Computed values

Crystal & Space group & System & Method & Remark & Result \\
\hline
oxygen interstitial (O_i) in amorphous In-Ga oxide with In:Ga = 1:5 & - & at a site where it rests at charge 0 as a peroxide ion, with O bonded to Ga at 1.94 Å, Ga at 1.95 Å, and O bonded to Ga at 1.94 Å, Fermi level at the conduction band minimum, against ½O2 & HSE06 (relaxed in HSE06) & a learned potential made the glass; not checked against measurements, and a related check on crystals missed; one site in one model & E^f (q = 0) 1.16 eV; E^f (q = -1) 0.36 eV \\
α-cristobalite SiO2(101) with 4.9 single silanols per nm² & - & band of the O-H stretch of weakly hydrogen-bonded OH bonded to Si (the higher in wavenumber of 2 such; one mode per cell) at the reacting site before the step O-MoCl4* + H2O → O-MoCl3(OH)* + HCl (earlier: MoCl5 binds at O-H and loses Cl as HCl), 1.6 nm² cell & r2SCAN+rVV10 & such values missed their lab check in r2SCAN+rVV10 & harmonic frequency 3696 cm⁻¹; harmonic wavenumber ν̃ of the deuterated analogue (D instead of H) 2692 cm⁻¹ \\
hydrogenated amorphous silicon carbide (SiC:H) with 42% H (modelled as Si40C44H60) & - & one Kr atom, at one cell's bottleneck, centred 1.42 Å from the nearest atom of the undisturbed glass, closest contact Kr to H 2.28 Å & r2SCAN on r2SCAN+rVV10 geometries & not checked against measurements; the glass is a bond-switching model & E$_a$ for permeation (highest transition state on the easiest route through the glass vs. the free gas) 3.44 eV; energy barrier for diffusion along the easiest path through the glass (highest point minus lowest-energy site) 2.48 eV \\
the gas-phase reaction Ru(cyclo[CHCHCHCHN])(EtCp) + Si(OH)(NH2)3 → Ru(OSi(NH2)3)(EtCp) + cyclo[CHCHCHCHNH] & - & second reactant: a molecular model of a silanol on nitride; surface modeled: silicon nitride & r2SCAN-D4//ωB97X-D3(BJ) & not checked against measurements; the new group bends back onto the metal, which a surface may not allow & heat of reaction ΔH at 298 K 89.6 kJ/mol \\
the gas-phase protolysis TaCl5 + (CH3)3CNH2 → Ta((CH3)3CNH)Cl4 + HCl & - & - & ωB97M-V//ωB97X-D3(BJ) & this method missed its lab check on activation energies & enthalpic barrier at 298 K from infinitely separated reactants along the singlet reaction path 27.0 kJ/mol \\
gallium zinc oxide (amorphous, 2 Ga per 1 Zn) & - & Ga atom (neighbours O at 1.91, 1.92, 2.11 and 2.17 Å; H at 1.54 Å; nearest metal Ga at 2.83 Å; 1.54 Å from the defect) at an O vacancy holding one H (charge -1; as H on metal; the missing O was bonded to 3 Ga; nearest metals Ga at 1.4 Å, Ga at 1.6 Å, Ga at 2.2 Å, Ga at 3.4 Å and Zn at 3.4 Å) & r2SCAN & not checked against measurements; a learned potential made the glass; metals trap two of the electrons, and in HSE06 such forms are almost never as stable as charge +1; without the cell's charged background, about 0.2 eV higher per unit of positive charge; with the core hole its sign may differ & initial-state chemical shift of the Ga 1s binding energy from its mean in the defect-free film 0.20 eV; initial-state chemical shift of the Ga 1s XPS binding energy from the same atom's defect-free value -0.55 eV \\
rutile GeO2 & P42/mnm & F on O's site next to a vacancy of Ge, charge -2, spin 1/2, about Cs symmetry, nucleus: Ge with 6 O at 1.75 to 1.98 Å, 4.32 Å from the atom with the most spin & PBEsol on HSE06 geometries & - & germanium-73 quadrupole coupling constant (QCC) 23.8 MHz; Voronoi spin population of the atom -0.001 electrons \\
rutile TiO$_2$ supercell (8 formula units) containing 1 oxygen vacancy and 2 Ga substituting for Ti & - & epitaxial (110) film at a biaxial strain of -2%, most stable of the arrangements tested, Cm phase, in the ideal rutile frame with a ≤ b & PBEsol & the same calculation in PBEsol on the r2SCAN+rVV10 structure missed its lab check; for one orientation of the dopants & ε$_∞$ along a 5.88; clamped-ion permittivity along the b axis 5.88; ε$_∞$ along c 6.68 \\
a-Ta$_2$O$_5$ (4.7 OH/nm²) & - & reaction HfCp(OMe)3 → HfC8H14O3(H)* (in which the surface's O-H bond parts, with what it took from the surface in brackets; HfCp(OMe)3 = (cyclopentadienyl)trimethoxohafnium), 1.27 nm² of surface per supercell & optB88-vdW//r2SCAN+rVV10 & not checked against measurements; one patch of a glass that a learned potential made; the slab has a lower form & ΔE$_r$ for forming the adsorbed products from the non-interacting reactants -2.39 eV \\
beta-Si3N4 & P63/m & interstitial O, in its lowest form at each charge & HSE06 & not checked against measurements & relaxation volume in charge state 0 2.6 Å³; biaxial strain coefficient of the formation energy, (001) plane, tensile strain positive, charge state q = 0 -43 meV/%; dE_f/dε for uniaxial stress ∥ [100] (ε > 0 in tension, q = 0, min. over orientations) -77 meV/%; maximum ∂E$_{form}$/∂ε over orientations, uniaxial tension along [100] with lateral relaxation, charge state 0 34 meV/% \\
zinc-blende GeSi & F-43m & Fe on Ge's site, ordered model, neutral, 1e20 defects/cm³ & PBEsol (partly with r2SCAN force constants) + T-matrix and Boltzmann transport & the same calculation in r2SCAN missed its lab check; from a small supercell, whose images affect the defect strongly; the real, disordered material conducts heat much less well & relative decrease in lattice thermal conductivity κ$_L$ at room temperature 38 %; Δ(1/κ) at room temperature 5.5 m K/kW \\
gas-phase reaction AlH2(NEt2) → AlH(NEt2) + H & - & - & a collision-limit estimate on PBE0-D3(BJ) & not checked against measurements & log10 of the upper-bound first-order rate constant (s⁻¹) in the high-pressure limit at 200 °C -20.1; log10 of the upper-bound first-order rate constant (s⁻¹) in the high-pressure limit at 300 °C -13.6; log10 of the upper-bound first-order rate constant (s⁻¹) in the high-pressure limit at 400 °C -9.1 \\
reaction Al(CH3CH(CH2)CH3)3* → Al(CH3CH(CH2)CH3)2* + CH3CH(CH2)CH3* on Al-terminated θ-CuAl2(001) precovered with 15.9 Al per nm² & - & slab area 1.83 × 10⁻¹⁴ cm² per cell & RPBE//rev-vdW-DF2 & the surface itself rearranges; no saddle was found on the path; the top lies below the separated reactants or products & highest energy on the proposed pathway, relative to the vapour-phase reactant 0.26 eV \\
free pair of neutral lithium and yttrium atoms & - & lowest electronic state found, unrestricted calculation & scalar-relativistic LDA & unlike r2SCAN's & 2M_S at R = 0.4 Å 2 \\
*NHNH → *NHN + *H over Rh(111) & - & - & r2SCAN+rVV10//rev-vdW-DF2 & the same calculation in rev-vdW-DF2 missed its lab check; the slab's lower magnetic state isn't used & activation energy (E$_a$) relative to the adsorbed reactant state 0.88 eV; TS energy vs. gas-phase reactant -1.38 eV \\
Ge–Ge bond-breaking reaction between water and GeH(SiH$_3$)$_2$-GeH$_3$ (a cluster representing SiGe) under aqueous conditions & - & adduct-free direct route in pure H₂O, 3 explicit waters in addition to the reactants & r2SCAN-D4/SMD//B3LYP-D4 & this method missed its lab check; the change with temperature is unreliable; ωB97M-V's barriers for Ge and SiGe are far above those from measured etch rates & log10(k$_{Eyring}$/s⁻¹) per bond at 80 °C in pure water -15.2; log10(k$_{Eyring}$/s⁻¹) per bond at 160 °C in pure water -11.4 \\
CH2ICH adsorbed on W(110) & - & - & r2SCAN+rVV10//rev-vdW-DF2 & the same calculation in rev-vdW-DF2 missed its lab check; some starts fell apart, so it may be short-lived & E$_{form}$ (ref. CH$_4$(g), HI(g), H$_2$(g)) 0.57 eV \\
hydrogenated a-Si containing 10 atomic percent hydrogen (represented by H$_{12}$Si$_{108}$) & - & one H2 molecule, most stable site in a single supercell, center 2.7 Å from the nearest unperturbed host atom, shortest guest–host distance d(H–H) = 2.37 Å, static & r2SCAN+rVV10 & a learned potential made the glass & overall charge on the molecule by Bader partitioning -0.02 e; internuclear distance of the molecule's bond 0.749 angstrom; largest single-atom displacement of the glass network 0.02 angstrom; strain energy stored in the glass 0.00 eV \\
cubic Al$_3$Sc & Pm$\bar{3}$m & freestanding 0.72 nm thick membrane with (110) surface orientation, made, 5 atomic layers, Al-terminated on both sides, T = 300 K, transport along [001] & r2SCAN & not checked against measurements & Sharvin conductance per unit width 7.37 G₀/nm; area-normalized ballistic conductance 0.791 ×10¹⁵ S/m²; ballistic conductance per unit area normalised by its bulk value 1.36; ratio of electrical conductivity to that of the bulk for a common constant relaxation time 1.00 \\
monoclinic HfO2 & P21/c & interstitial Ta, charge +1, atom: Hf with 7 O at 2.05 to 2.32 Å and 1 Ta at 2.57 Å, 2.6 Å from the defect & r2SCAN ΔSCF & such values missed their lab check, which had only other elements; the frozen core may make Hf's shifts 10 to 20% too large & initial-state contribution to the Hf 4f core-level shift relative to the perfect crystal -0.66 eV \\
CH$_3$C* dissociation into CH$_3$* and C* on the Al/Ir-terminated IrAl(110) surface & - & - & harmonic transition-state theory on rev-vdW-DF2 & this method missed its lab check on barriers & log10 of the forward rate coefficient in s⁻¹ at 200 °C -8.5; log10 of the forward rate coefficient in s⁻¹ at 300 °C -4.8; log10 of the forward rate coefficient in s⁻¹ at 400 °C -2.2; log10 of the reverse reaction rate per site in s⁻¹ at unit coverages and 300 °C 5.1 \\
the gas-phase reaction CH3C(CH3)2CH3 → CH3C(CH2)(CH3)CH3 + H & - & - & r2SCAN+rVV10//PBE0-D3(BJ) & not checked against measurements & ΔH$_{rxn}$ at 298 K 407.2 kJ/mol \\
In-Ga-Zn oxide (amorphous, 3:1:2 metal atomic ratio) & - & O atom (bonded to 3 In and 1 Zn at 1.95 to 2.26 Å), pristine structure from quench run 2 & HSE06 on r2SCAN geometries & such values missed their lab check; a learned potential made the glass & ¹⁷O NMR quadrupolar coupling parameter C_Q 2.83 MHz \\
the reaction HI* + O* → OH* + I* on Si-terminated PtSi(011) (axes b < a < c) & - & - & harmonic transition-state theory on optB88-vdW//rev-vdW-DF2 & the same calculation in rev-vdW-DF2 missed its lab check on barriers; the surface itself rearranges & base-10 logarithm of the per-site forward rate constant in s⁻¹ at 200 °C and unit coverages 11.7; base-10 logarithm of the per-site forward rate constant in s⁻¹ at 300 °C and unit coverages 11.6; base-10 logarithm of the per-site forward rate constant in s⁻¹ at 400 °C and unit coverages 11.6; log10 of the reverse reaction rate per site in s⁻¹ at unit coverages and 300 °C -7.0 \\
monoclinic ZrO$_2$ (P21/c) with Y on 6.25% of its metal sites, 1.56% of its O sites vacant as charge compensation and an extra 3.12% vacant without it & - & zero stress, one Zr$_{30}$Y$_2$O$_{61}$ special quasirandom structure (SQS) & r2SCAN+rVV10 & not checked against measurements & average low-frequency dielectric constant at constant strain 19.5; mean high-frequency relative permittivity 5.21; lowest eigenvalue of the clamped static dielectric tensor 16.3; ε$_2$^S (static, ε$_1$^S ≤ ε$_2$^S ≤ ε$_3$^S, principal values) 20.2; largest principal static dielectric constant at fixed strain 22.0 \\
Ni3Si & Pm-3m & interstitial Si, Si-Ni dumbbell on Ni's site, oriented about ⟨100⟩ & r2SCAN & - & ΔV$_{rel}$, 128-site supercell 20.5 Å³; net atomic charge of interstitial Si from Bader analysis 0.77 e \\
regular Si-O bond near the interface of SiO2 on the polar faces of GaN & - & 1.3 Å into the amorphous SiO2 from interface 1, the Ga face, (0001), of GaN against SiO2, total charge 0, reaction: Si-O + H2O → Si-OH + H-O & HSE06 & one path at one site in one model; an end point may not be fully relaxed; more than one step, with one saddle converged; the path dips below its end; the products have a lower arrangement; not checked against measurements & reverse energy barrier 1.89 eV \\
monoclinic ZrO2 & P21/c & Si on Zr's site, charge 0, atom: O with 3 Zr at 2.09 to 2.15 Å, 3.0 Å from the defect & HSE06 ΔSCF on r2SCAN geometries & such values missed their lab check & O 1s core-level shift relative to the same site in the perfect crystal -0.78 eV; O 1s XPS chemical shift vs. the mean of all oxygen sites in the defect-free crystal -0.53 eV \\
wurtzite AlN containing 16.7 at.% yttrium relative to total cations & - & (0001) epitaxial film, -3% biaxial strain, alloy modeled by one Al$_{40}$Y$_8$N$_{48}$ SQS & PBEsol & not checked against measurements & stiffened longitudinal acoustic velocity along c 9.43 km s⁻¹ \\
gas-phase ion-pair formation e⁻ + LaH(OMe)2 → LaH(OMe)⁺ + OCH3⁻ + e⁻ & - & - & r2SCAN-D4//ωB97X-D3(BJ) & not checked against measurements & 0 K thermochemical threshold energy 8.32 eV \\
free pair of neutral chromium and gold atoms & - & lowest state found, referenced to the free atoms & scalar-relativistic LDA & not checked against measurements & interatomic potential at 1.3 Å 38.46 eV; interatomic potential at 1.4 Å 24.14 eV; interatomic potential at 1.5 Å 14.38 eV; interatomic potential at 1.6 Å 8.039 eV; interatomic potential at 1.8 Å 1.207 eV; interatomic potential at 2 Å -1.638 eV \\
electron ionization of gaseous Ir(PF$_3$)$_4$ with neutral loss of Ir(PF$_3$)$_3$ to leave PF$_3$⁺ and 2 free electrons & - & - & B2GP-PLYP-D3(BJ)//ωB97X-D3(BJ) & not checked against measurements & 0 K thermochemical threshold energy 13.15 eV \\